Simulation summary

Hg3SeTe2 in Imm2, (010) surface, 6.8 Å film / r²SCAN / valence band maximum below the vacuum level 5.2 eV
Ga₆PSb₅ in Pmm2, no. 25, point defect Sbᵢ×, pure-element reservoirs, 24-atom supercell / mBEEF (remark: doubtful: it includes the strain energy of another functional's geometry) / E_form 3.5 eV
Mg₂Rh₅B₄ in Fmmm, no. 69 / LDA (VWN) / electronic density of states near the Fermi level (within about 0.4 eV) 0.313 states/eV per atom
TaWReS₆, point defect Cl_S (next to 1 Re and 2 W) in a sheet, 1-in-30 replacement / GGA-PBEsol (remark: doubtful) / conduction band minimum below the vacuum level 4.4 eV
La₂Ir₄GeAs₃ in P-4m2, no. 115, point defect Ga_Ge, 1-in-4 replacement / r²SCAN / substitutional energy 0.0 eV
HfZrCS in P-6m2, neutral S vacancy (next to 6 Zr), 32-atom cell, from the pure elements / GGA-PBEsol / E_form 4.3 eV
TiRh₃ in Pm-3m, no. 221 / DFT-LDA / electronic density of states near the Fermi level (within about 0.4 eV) 0.917 states/eV per atom
Ag₂InBS₄ (1 0 0) in I-4, no. 82, d_slab = 8.3 Å / GGA-PBEsol / valence band maximum below the vacuum level 5.6 eV
PdAu₄Ag₃ (1 0 0) in I4/mmm, no. 139, d_slab = 10.1 Å / HSE / electronic density of states near the Fermi level (within about 0.2 eV) 0.196 states/eV per atom
LiAgMn2Zr2S8 in Imm2 / r²SCAN (remark: not the ground state) / average distance between Ag and its 4 nearest neighbours 2.476 Å
V4CP2N in P-3m1 / DFT-LDA / electronic density of states near the Fermi level (within about 0.4 eV) 0.635 states/eV per atom
Fr₃HF₂ in P-3m1, no. 164 / DD-r²SCANH+SOC / computed VBM–CBM gap 5.2 eV
Cs₂TlAs (0 1 0) in Amm2, no. 38, d_slab = 5.6 Å / HLE16 / valence band maximum below the vacuum level 1.9 eV
ScOBr in Pmmn, no. 59, free-standing 2D crystal, N = 2 layers / r²SCAN+D3(BJ) (remark: doubtful: the cell may not be fully relaxed) / thickness excluding van der Waals radii 14.45 Å / mean interlayer distance 8.653 Å
ordered Hf₀.₅Zr₀.₅As₀.₅P₀.₅ in P-6m2, no. 187, point defect S_P, 1-in-8 replacement / r²SCAN+SOC / electronic density of states near the Fermi level (within about 0.4 eV) 0.277 states/eV per atom
sodalite-type Ca₄Al₆O₁₃, point defect Se_O (3-fold site), 1-in-26 replacement / HSE / lattice parameter a 8.869 Å / mean dopant–neighbour distance over the 2 closest atoms 2.347 Å / relative change in mean atomic volume 2.340 %
Fe₅Co₃ (1 0 0) in I4/mmm, no. 139, d_slab = 7.9 Å / HISS / computed VBM–CBM gap 0.0 eV
Mg₂V₂O₇ in C2/m, no. 12, point defect Va_O× (4-fold site), 33-site supercell / GGA-PBEsol / computed ε(lowest unoccupied) − ε(highest occupied) 0.065 eV
ScAg8 in I4/mmm, (100) surface, 8.6 Å film / PET-OMat-S (machine-learned potential) / specific surface energy 0.9 J/m^2
Au₈Sn in I4/mmm, no. 139, point defect Al_Sn, 1-in-8 replacement / GGA-PBEsol / substitutional energy -0.7 eV
Zn₂ZrF₈ (0 0 1) in C2/m, no. 12, d_slab = 12.8 Å / GGA-PBEsol / valence band maximum below the vacuum level 8.3 eV
Ag₈PdZnAl₂ in Cm, no. 8, small pair separation / GGA-PBEsol (remark: doubtful) / energy change ΔE on forming the pair from isolated defects -0.022 eV
TlCl (0 0 1) in Fm-3m, no. 225, d_slab = 15.8 Å / HSE / computed VBM–CBM gap 3.5 eV [experiment: bulk TlCl (cubic, Pm-3m): band gap 3.2 eV]
Fe₂Co₅Ni₅ in C2/m, no. 12 / GGA-PBEsol / net magnetization 1.4 μB/atom
In2S2Se in I41md, Po substituting for S, 1 in 16 / r²SCAN / substitutional energy 0.9 eV
CoPd2 in Immm / GGA-PBEsol / electronic density of states near the Fermi level (within about 0.2 eV) 0.951 states/eV per atom / mean Fermi speed 3.253 10⁵ m/s / spin polarization near EF -71.30 % / maximum atom-resolved spin moment 2.016 μ_B
AgCuAl₆ in Fm-3m, no. 225 / r²SCAN / lattice parameter a 7.936 Å
CaAg₄P₂ in Cmmm, no. 65, point defect Si_P, dopant: Si, 8.33% / r²SCAN / lattice parameter a 4.146 Å / length of lattice vector b 15.11 Å / unit-cell edge length c 4.108 Å / average distance from the dopant site to its nearest neighbor 2.223 Å / relative change in mean atomic volume -0.012 %
YAsTe in P4/nmm, no. 129 / HISS / electronic density of states near the Fermi level (within about 0.4 eV) 0.246 states/eV per atom
MnCrF₅ in C2/c, no. 15, point defect Ga_Mn, 1-in-4 replacement / GGA-PBEsol / net μ_spin per cell 28 μ_B / maximum atom-resolved spin moment 4.204 μ_B
Ag3AuAl4O8 in Imm2 / r²SCAN / formation energy -2.2 eV atom⁻¹
Y₃PdNiCuAl₃ in P3, no. 143, point defect Niᵢ×, 27-site supercell / OFR2 / electronic density of states near the Fermi level (within about 0.4 eV) 0.641 states/eV per atom